Simulation summary

CrHPO3·2H2O (P212121); DFT-HSE06; maximum absolute local magnetic moment on Cr (atomic-sphere integration): 3.13 Bohr magnetons
Fr2LiInSb2 (Ibam); r²SCAN+rVV10; calculated direct band gap: 0.91 eV; calculated band gap including spin-orbit coupling: 0.63 eV; calculated lowest direct energy gap with spin–orbit effects: 0.72 eV
C8H7BrClNO (P21/c); r²SCAN+rVV10 shifted to the HSE06 gap; refractive index at 589 nm for light polarized at 6° to a: 1.74; real part of the refractive index for E ∥ b at 589 nm: 1.79; refractive index at 589 nm nearly normal to the ab plane: 1.97
TiRh4Pt4 (Cm); DFT-r2SCAN; C11: 410 GPa; C12: 211 GPa; C13: 163 GPa; C22: 382 GPa; C23: 206 GPa; C33: 431 GPa
K3CdCr2Cl9 (P-3m1); r²SCAN+U+rVV10; net spin moment: 0.5 μB per atom
ScVRu (Cmcm); DFT-r2SCAN; highest spin moment in any atom-centred sphere: 0.93 Bohr magnetons
Tl2U3O8(IO3)4 (P-1); DFT-r2SCAN; conduction-band effective mass: 35.00 m₀
Au7Ga5 (P-1); DFT-r2SCAN; Au 5d partial density of states at the Fermi level per eV per Au atom: 0.080; Ga 4s partial density of states at the Fermi level per eV per Ga atom: 0.11; Ga 4p partial density of states at the Fermi level per eV per Ga atom: 0.26
tetragonal Gd2Mo3O12; DFT-r2SCAN; average volume of gadolinium atoms by Bader partitioning: 14.9 Å^3; average volume of molybdenum atoms by Bader partitioning: 11.5 Å^3; average volume of oxygen atoms by Bader partitioning: 17.8 Å^3
LaU2O7 (P21/m); r²SCAN+U; conduction-band effective mass: 5.10 m₀
Hf4InAlC2 (P-6m2); DFT-r2SCAN (remark: metallic, and in good metals electrons carry most of the heat); K/G: 1.32; longitudinal sound velocity v_L: 5.16 km/s; speed of sound (transverse waves): 3.17 km/s; Debye velocity: 3.50 km/s; Debye temperature: 404 K; κ_ph,min: 0.96 W/m-K
ScHf5N4 (C2/m); DFT-r2SCAN (remark: metallic, and in good metals electrons carry most of the heat); K/G: 1.71; longitudinal sound velocity v_L: 5.50 km/s; speed of sound (transverse waves): 3.16 km/s; Debye velocity: 3.51 km/s; Debye temperature: 435 K; κ_ph,min: 1.1 W/m-K
K2PtPu3O12 (P1); DFT-r2SCAN; shortest Pu–O distance: 1.88 Å; shortest Pt–O distance: 1.98 Å; shortest K–O distance: 2.68 Å
InGeNbO6 (P42nm); DFT-r2SCAN; conduction-band effective mass: 1.00 m₀
PaTe3 (P21/m); DFT-HSE06; calculated energy band gap: 0.0 eV
CaNb2Ga4 (I4/mmm); DFT-r2SCAN; V_zz(Ca): 2.64 ×10²¹ V/m²; asymmetry parameter η of the Ca EFG tensor: 0.00; magnitude of e²qQ/h at the Ca site: 2.60 MHz; highest NQR transition frequency for Ca: 0.558 MHz; V_zz(Nb): -9.75 ×10²¹ V/m²; asymmetry parameter η of the Nb EFG tensor: 0.00